First-principles data

Ba2Sb2As in No. 71 by r²SCAN+rVV10 → calculated E_g^SOC 0.00 eV
La2Ni3PdSn4 in P-4m2 by r²SCAN → calculated E_g^SOC 0.00 eV
AuPd3La2 in No. 69 by r²SCAN → calculated E_g^SOC 0.00 eV
AuCu3-type Pd3Yb by r²SCAN → calculated E_g^SOC 0.00 eV
Ir3Mn2La in No. 191 by r²SCAN → calculated E_g^SOC 0.00 eV
CaMn2Cm2Ti2O12 in No. 1 by r²SCAN+U → calculated E_g^SOC 1.22 eV
PtCa3Sr in No. 65 by r²SCAN → calculated E_g^SOC 0.00 eV
PdY6Te5 in No. 12 by HSE → calculated E_g^SOC 0.00 eV
Al9Ir3Sc2 in No. 63 by r²SCAN → calculated E_g^SOC 0.00 eV
Hf2CTe in No. 160 by r²SCAN → calculated E_g^SOC 0.00 eV
AuSc4SbO in No. 63 by r²SCAN → calculated E_g^SOC 0.00 eV
C6H16Cl2N12O in No. 36 by HSE → calculated E_g^SOC 5.64 eV
ReAg6Cl12 in No. 148 by r²SCAN+rVV10 → calculated E_g^SOC 0.00 eV
La8Sb4AsSe3 in No. 166 by r²SCAN+rVV10 → calculated E_g^SOC 0.00 eV
Ta5P3 in No. 62 by r²SCAN → calculated E_g^SOC 0.00 eV
FeIrPt6 in I4/mmm by r²SCAN → calculated E_g^SOC 0.00 eV